Ge-substituted wurtzite GaN (cation-site fraction 12.5%) with compensating cation vacancies (cation-site fraction 4.17%), fully relaxed, one Ga40Ge6N48 SQS, uniform switching through the layered hexagonal (P6_3/mmc) structure by DFT (LDA) (remark: not checked against measurements) → polarization switching barrier 415.3 meV per formula unit, ΔE between final and initial polarization states, E_final − E_initial, with dopants kept on their original sites 8.4 meV per formula unit, P_sp (half the switching charge along c) 137.0 μC/cm²
Pca2₁ ZrO2 with 6.25% Yb on cation sites, compensated by vacancies on 1.56% of O sites, stress-free boundary conditions, one quasirandom Zr30Yb2O63 simulation cell, whole-cell polarization switching that swaps polar and spacer layers by HSE06 on r²SCAN+rVV10 geometries (remark: not checked against measurements) → polarization switching barrier 32.8 meV per formula unit
wurtzite Ga0.75Sc0.25N with 16.7% Y on the cation sublattice, σ = 0, Ga28Sc12Y8N48 SQS (one configuration), lowest path found for P reversal of 48 f.u., no constraint on the path by r²SCAN+rVV10 (remark: not checked against measurements) → polarization switching barrier 60.6 meV per formula unit
V/N co-substituted polar orthorhombic Hf0.5Zr0.5O2, V at 6.25% of the cation sublattice and N at 3.12% of the anion sublattice, σ = 0, Hf15Zr15V2O62N2 SQS (one configuration), lowest path found for P reversal of 32 f.u., no constraint on the path by r²SCAN+rVV10 (remark: not checked against measurements) → polarization switching barrier 48.0 meV per formula unit